Compound	Symmetry	Case	Functional	Remark	Result
CdZn3S4	P3m1, No. 156	neutral Cd vacancy, relative to the pure elements, supercell of 32 atoms	PET-OMat-S+D3(BJ) (machine-learned potential)	-	defect formation enthalpy ΔHf 3.28 eV
YNb5VSn6	Cmm2	-	r2SCAN	-	E_f -0.34 eV per atom
WMoS2Se2	Cm, No. 8	neutral Mo on the W site (next to 2 S and 4 Se), relative to the pure elements, supercell of 24 atoms	PET-OMat-S (machine-learned potential)	doubtful: it includes the strain energy of another functional's geometry	defect formation enthalpy ΔHf -0.33 eV
rhombohedral Sb	R-3m	(0001) surface, 7.4 Å film	PBEsol	-	average nearest-neighbour interatomic distance 2.911 Å; extent of the slab's atomic coordinates along the surface normal 5.213 Å; shortest nearest-neighbor distance 2.911 Å
TaMn	Cmmm, No. 65	(100) facet, t_film = 11.1 Å	PBE	-	average nearest-neighbour interatomic distance 2.547 Å; extent of the slab's atomic coordinates along the surface normal 9.645 Å; shortest nearest-neighbor distance 2.478 Å
SiGeO4	Cmmm, No. 65	(100) facet, t_film = 6.1 Å	optB88-vdW	doubtful: it includes the strain energy of another functional's geometry	surface energy per unit area 1.24 J/m2
InAlSbBi	R3m, No. 160	(11-20) facet, t_film = 9.2 Å	PBE+rVV10L	doubtful: it includes the strain energy of another functional's geometry	surface energy per unit area 0.47 J/m2
Ti4CN	Cmmm, No. 65	(100) facet, t_film = 7.1 Å	r2SCAN	doubtful: it includes the strain energy of another functional's geometry	surface energy per unit area 2.79 J/m2